Q: What does r2SCAN give for tetragonal Zr5Mn (space group P4/mmm)?
A: The Curie–Weiss temperature is 1110 K.

Q: What does r²SCAN+rVV10 give for Tl2AgHg2Br8 (space group C2/m)?
A: The size of the Hg NMR quadrupolar coupling CQ is 460 MHz and the Hg NQR frequency ν_NQR (highest line) is 231 MHz.